Calculated properties

crystal & symmetry & theory & offset of the lowest direct bandgap above the fundamental bandgap in one-shot GW before excitonic corrections [eV] \\
\hline
lithium scandate (LiScO2) & I4_1/amd & G0W0@r2SCAN & 0.00 \\
rock-salt MgSe & Fm-3m & G0W0@r2SCAN & 0.76 \\
Ag3InF6 & P2_1/c & G0W0@r2SCAN & 0.00 \\
magnesium metagermanate ilmenite & - & G0W0@r2SCAN & 0.13 \\
InAlS3 & P6_1 & G0W0@r2SCAN & 0.08 \\
BiInO4 & P2/c & G0W0@r2SCAN & 0.00 \\
rhombohedral lanthanum gallate & R-3c & G0W0@r2SCAN & 0.11 \\
InPS4 & I-4 & G0W0@r2SCAN & 0.19 \\
GaOF & Pmn2_1 & G0W0@r2SCAN & 0.00 \\
calcite-type indium borate & - & G0W0@r2SCAN & 0.48 \\
Bi2Mo3O12 & P21/c & G0W0@r2SCAN & 0.03 \\
cristobalite-type phosphorus oxynitride & I2_12_12_1 & G0W0@r2SCAN & 0.53 \\